DFT results

* anatase TiO2 with 1 Y for Ti and 1 interstitial H in 8 formula units, lowest arrangement found, stress-free, space group P1, the ideal anatase cell's axes a ≤ b: LDA (remark: the same calculation in PBEsol on the r2SCAN+rVV10 structure missed its lab check) optical permittivity along a 5.94, optical permittivity along b 6.31, optical permittivity along c 5.67
* V_O–2F complex near the a-SiO₂/a-InGaZnO₄ interface in model 2, a-SiO₂ side of interface 1, d = 1.7 Å: r2SCAN (remark: one site in one model; includes a wider rearrangement of the stack; not checked against measurements) passivation reaction energy (negative if exothermic) exchanging atoms with F2 molecules (Fermi level at mid-gap of amorphous InGaZnO4) -9.03 eV, passivation reaction energy (negative if exothermic) from 2 HF, releasing H2 (Fermi level at mid-gap of amorphous InGaZnO4) -3.40 eV
* a-InGaZnO₄, O atom (bonded to 2 In and 1 Ga; 3.30 Å from the defect) at an O vacancy (charge 0; the missing O was bonded to 3 In and 1 Ga; nearest metals In at 1.7 Å, In at 2.2 Å, Ga at 2.2 Å, In at 2.3 Å and Ga at 3.5 Å): r2SCAN (remark: not checked against measurements; a learned potential made the glass; it may ionize in a larger cell; with the core hole its sign may differ) initial-state O 1s binding-energy shift (relative to its element's mean in the defect-free film) -0.30 eV, initial-state O 1s binding-energy shift (relative to the same atom without the defect) -0.15 eV
* GaN, complex formed by a lithium-for-gallium substitution and a germanium-for-gallium substitution (Li_Ga–Ge_Ga), charge -1, Cs symmetry, local vibrational mode: the 4th highest of 8, mainly a stretch of N-Li, in a phonon gap: r2SCAN (remark: its lab check passed, but had no case like this) isotope shift of the harmonic wavenumber (⁶Li in place of ⁷Li at the defect's Li) 11.2 cm-1, isotope shift of the harmonic wavenumber (¹⁵N in place of ¹⁴N at an N 2.02 Å from the defect's Li) -5.6 cm-1
* HCl + In(OH)₂(OGa(OH)₂(H₂O))(H₂O) = GaCl(OH)₂(H₂O) + In(OH)₃(H₂O) (aqueous, left to right), un-ionized molecules at 1 M in pure water, without explicit solvation: ωB97M-V/SMD//B3LYP-D4 (remark: checked against only a few measurements) Gibbs energy of reaction at 25 °C -31.3 kJ/mol, electronic energy of reaction -9.0 kJ/mol
* MgO, hafnium-for-magnesium substitution (Hf_Mg), charge state +2: r2SCAN Bader charge of O (mean over 6 atoms 2.1 Å from the defect's centre) -1.56 e, Bader charge of Mg (mean over 9 atoms 3.1 Å from the defect's centre) 1.67 e
* single Mo adatom on freestanding graphene with one C vacancy, lattice expanded 4% in both in-plane directions, at the saddle point for penetration through the sheet: r2SCAN+rVV10 distance from the sheet's mid-plane 0.00 Å, Bader charge of Mo 1.23 e, Hirshfeld moment of Mo 1.82 μB, net spin moment 2 μB, shortest Mo-C distance 1.85 Å, deformation energy of the sheet 1.09 eV
* AlAs, antimony-for-arsenic substitution (Sb_As), 1 × 10²⁰ neutral defects per cubic centimeter: PBEsol (partly with r2SCAN force constants) + T-matrix and Boltzmann transport (remark: the same calculation in r2SCAN missed its lab check) lattice thermal conductivity at 300 K (with only the defect's mass change) 49.0 W/(m K), lattice thermal conductivity at 300 K (with only the defect's force-constant change) 61.1 W/(m K)